First-principles data

Within HSEsol+SOC, AuBa2P(11-20) surface (R-3m, no. 166) (t_film = 18.5 Å) is found to have an E_vac − E_CBM of 2.65 eV. Within r²SCAN, MnNaRb2O4(010) surface (P2_1/m, no. 11) (t_film = 5.9 Å) is found to have an ionization potential of 3.51 eV. Fe2Sr2BaO6(101) surface (I4/mmm, no. 139) (t_film = 7.6 Å) was studied in HISS (remark: not the ground state), where its calculated bandgap energy equals 2.75 eV. Ni8PtCo4(100) surface (C2/m, no. 12) (t_film = 11.7 Å) was studied in HSE06, where its work function equals 4.06 eV. Within PBEsol, La2GaTe (R-3m) is found to have a volume per atom of 31.3 Å3/atom. Fe3NbLi4O12 (P2, no. 3) was studied in HSE06 (remark: not the ground state), where its calculated widest DOS gap near the Fermi level E_F equals 0.999 eV, its calculated gap between the highest occupied and lowest unoccupied levels equals 0.999 eV and its highest spin magnetic moment among all atomic sites equals 2.780 μ_B. The (100) surface of SrAuBi2 (P4/nmm) (4.7 Å film) was studied in HSE06, where its calculated bandgap energy equals 0.00 eV. SnTiScN (P6_3mc, no. 186) was studied in GAM (remark: doubtful: it includes the strain energy of another functional's geometry), where its formation enthalpy equals -0.80 eV/atom. terbium dodecaboride (Fm-3m, no. 225) was studied in r2SCAN-L, where its electronic DOS in a window of about ±0.4 eV centered on the Fermi energy equals 0.289 states/eV per atom and its highest spin magnetic moment among all atomic sites equals 5.654 μ_B. AlAgCu4Co2 (Pmm2, no. 25) was studied in PBEsol (remark: doubtful), where its spin polarization around the Fermi energy equals -45.40 %. SnAg4Sb(101) surface (P4/mmm, no. 123) (t_film = 13.6 Å) was studied in LDA (remark: doubtful), where its electronic DOS in a window of about ±0.2 eV centered on the Fermi energy equals 0.349 states/eV per atom. rubidium calcium trichloride(100) surface (P4/mbm, no. 127) (t_film = 11.0 Å) was studied in LAK, where its E_vac − E_CBM equals 2.08 eV. A cadmium substitutional on aluminum (site 6 of 7) in Al7InP2As6 (Pm, no. 6) (1/14 substitution) was studied in PBEsol, where its substitution energy E_sub equals 1.55 eV. A neutral Ag-on-In antisite in CaAuAgIn (F-43m) (32-atom cell) was studied in r²SCAN, where its mean outward relaxation of the nearest neighbours around the defect equals -0.005 Å and its maximum atomic displacement in the host lattice equals 0.027 Å. A neutral aluminum-on-gallium antisite (site 2 of 3) in AlGa3N4 (R3m, no. 160) (32-site supercell, all Δμ = 0 relative to the elemental phases) was studied in PBEsol, where its ΔE_f equals -1.74 eV. Within BLYP, Y2TaNbSi2 (P-4m2) is found to have an electronic DOS in a window of about ±0.4 eV centered on the Fermi energy of 0.796 states/eV per atom.